Calculated properties

formula & symmetry & functional & remark & result \\
\hline
Ba3Mg2Al7 & R-3m & r2SCAN & - & orbital-resolved DOS at E_F for Ba 5d (eV⁻¹ per Ba atom) 0.51; orbital-resolved DOS at E_F for Al 3p (eV⁻¹ per Al atom) 0.39 \\
La2MgRh3Ge4 & P-4m2 & r2SCAN & - & heat of formation -0.83 eV/atom \\
MnPtTiO6 & P-31c & r2SCAN+U & - & avg. Bader charge (Mn) 2.06 e; avg. Bader charge (Pt) 1.64 e; avg. Bader charge (Ti) 2.36 e; avg. Bader charge (O) -1.01 e \\
La2P4O13 (lanthanum tetraphosphate) & C2/c & r2SCAN shifted to the HSE06 gap & - & optical absorption edge at 1 μm⁻¹ (direct transitions only) 7.27 eV; calculated excess of the optical onset over the energy gap 0.03 eV; optical absorption edge at 10 μm⁻¹ (direct transitions only) 7.64 eV; 589 nm absorption coefficient due to k-conserving transitions 0.00 per μm; ideal solar conversion efficiency of a 0.5 micron thick PV cell without phonon-assisted absorption 0.0 % \\
C4HF3N2O & P21/c & r2SCAN+rVV10 & - & effective mass of electrons 4.00 mₑ \\
Ba5AuO & C2/c & r2SCAN & - & minimum Ba–O interatomic distance 2.50 Å; minimum Ba–Au interatomic distance 3.20 Å \\
In4Ga4Sn & I4/mmm & r2SCAN & - & EFG tensor eigenvalue V_zz for In 4.54 ×10²¹ V/m²; η_Q(In) 0.07; absolute value of eQV_zz/h at the indium nucleus 84.7 MHz; highest pure quadrupole resonance frequency of indium 14.1 MHz; EFG tensor eigenvalue V_zz for Ga 3.69 ×10²¹ V/m²; η_Q(Ga) 0.09 \\
Be2GeCl6 & C2/c & r2SCAN & - & energy above the convex hull 58 meV/atom; cohesive energy (E_coh) 3.49 eV/atom; crystallographic density D_x 2.47 g/cm³ \\
IrPd3Ga4 & R3 & r2SCAN & - & cell volume per atom 14.6 A^3/atom \\
alpha-cobalt metavanadate & - & r2SCAN+U shifted to the HSE06 gap & - & refractive index along the b axis at 589 nm 2.42; n(589 nm, E ⊥ ab) 2.42; a-axis refractive index at 589 nm 2.71 \\
La3CoSn & P-1 & r2SCAN & - & density of states at the Fermi energy 0.81 per eV per atom \\
Ba2AgTe & Cmcm & r2SCAN+rVV10 & - & Re ε_r at 633 nm wavelength 2.4; ε″(633 nm) 5.8 \\
KMgScS3 & P21/m & r2SCAN + SOC & - & valence-band spin splitting Δ_v 0.00 meV; valence-band spin-splitting constant 0.00 eV Å; spin splitting Δ_CB 0.00 meV; CB spin-splitting coefficient α 0.00 eV Å \\
La2Pd4Zn3Ga & P-4m2 & r2SCAN & metallic, and in good metals electrons carry most of the heat & Pugh's ratio B/G 8.26; longitudinal elastic wave velocity (v_l) 3.74 km s⁻¹; transverse speed of sound 1.21 km s⁻¹; mean sound speed 1.38 km s⁻¹; θ_Debye 152 K; minimum lattice thermal conductivity κ_min 0.48 W/mK \\
HfV(PO4)3 & R3c & r2SCAN & - & r2SCAN gap without SOC 1.65 eV \\
Sr2CuPdO5 & Cmc21 & r2SCAN & - & minimum Cu–O interatomic distance 1.81 Å; minimum Pd–O interatomic distance 2.01 Å; minimum Sr–O interatomic distance 2.50 Å \\
V5MoFe2 & I4/mmm & r2SCAN & - & K_0 150 GPa \\
Sc4AsTe3 & I4/mmm & r2SCAN & - & orbital-resolved DOS at E_F for Sc 3d (eV⁻¹ per Sc atom) 0.85; orbital-resolved DOS at E_F for As 4s (eV⁻¹ per As atom) 0.002; orbital-resolved DOS at E_F for As 4p (eV⁻¹ per As atom) 0.047; orbital-resolved DOS at E_F for Te 5s (eV⁻¹ per Te atom) 0.005; orbital-resolved DOS at E_F for Te 5p (eV⁻¹ per Te atom) 0.050 \\
Al2S2BrCl & Cm & r2SCAN+rVV10 & - & heat of formation -1.37 eV/atom \\
MnNiIr2 & P4/mmm & r2SCAN & - & Drude plasma energy ħΩ_p 6.11 eV; root-mean-square Fermi velocity 5.00 ×10⁵ m/s; figure of merit ρ_0λ 7.19 ×10⁻¹⁶ Ω m²; smallest principal plasma frequency 5.52 eV; ω_p,max 6.38 eV; ρλ product along the best axis 6.69 ×10⁻¹⁶ Ω m² \\
Mn6Ga3C2N & C2/m & r2SCAN & - & heat of formation -0.21 eV/atom \\
MnGaAlSe4 & I-4 & r2SCAN+rVV10 & - & 4p-projected electron count per Se site in the occupied bands 4.7; normalized first moment of the occupied Se 4p projected density of states about the VBM -2.39 eV \\
NiTe2Br & R-3m & r2SCAN & - & cell volume per atom 24.2 A^3/atom \\
Sr2NbO3N & Cmcm & r2SCAN + SOC & - & valence-band spin splitting Δ_v 0.00 meV; valence-band spin-splitting constant 0.00 eV Å; spin splitting Δ_CB 0.00 meV; CB spin-splitting coefficient α 0.00 eV Å \\